Simulation summary

At the r2SCAN level, Bi4V2O11 (P21/c) shows an energy separation between the two highest valence bands of 0.00 eV.

At the r2SCAN level, Ta4InGeC2 (P-6m2) shows a volume-normalised absorption cross-section of a small spherical particle in water over 400–700 nm of 13 μm²/μm³ and a volume-normalised absorption cross-section of a small spherical particle in water over 700–1350 nm of 5.3 μm²/μm³.

According to r2SCAN, sulvanite-type Cu₃NbSe₄ has a band-gap shift per unit pressure of -11.3 meV/GPa, a calculated change in band gap per unit volumetric strain of 0.43 eV, a calculated volume deformation potential of the minimum direct band gap of 0.64 eV and an inverse volume compressibility of 38.3 GPa.

According to r2SCAN+rVV10, KTlHgSnTe₄ (I222, #23) has an electron effective mass me* along the a direction of 0.16 m₀, an electron m* (∥ b) of 0.30 m₀ and a conduction-band effective mass along c of 0.51 m₀.

At the r2SCAN+U level, Na₆Fe₂(CO₃)₄(SO₄) (Fddd, #70) shows a largest local spin moment inside an integration sphere of 3.48 μ_B, a mean spin-splitting energy over the uppermost 1 eV of the occupied bands of 0.021 eV, an average spin splitting within 1 eV above the conduction band minimum of 0.016 eV and a ΔE (lowest non-altermagnetic order minus lowest altermagnetic order) of 0.2 meV per magnetic atom.

At the r2SCAN level, MgPd₄Al₃ intermetallic (P4/mmm, #123) shows a DOS at EF of 0.32 per eV per atom.

At the r2SCAN level, the erbium nickel silicide ErNiSi₃ (Cmmm, #65) shows an average interband contribution to Im(ε) in the 800–2500 nm range of 21.

At the r2SCAN+rVV10 level, the thallium ruthenium bromide TlRuBr₆ (C2/m, #12) shows a CBM effective mass of 3.80 m₀.